DFT results

crystal & space group & functional & result \\
\hline
MgMnB4 & Pbam & DFT (r2SCAN) & maximum local magnetic moment 1.71 μB; magnetisation μ$_{0M}$ 0.00 T; Fermi-level spin polarization magnitude 0.00 %; energy advantage of parallel spin alignment over the best alternative arrangement -51 meV per magnetic atom \\
BaLaFeMoO$_6$ & P2$_1$/m, monoclinic & r2SCAN+U & maximum local magnetic moment 3.95 μB; magnetisation μ$_{0M}$ 0.00 T; energy advantage of parallel spin alignment over the best alternative arrangement -102 meV per magnetic atom \\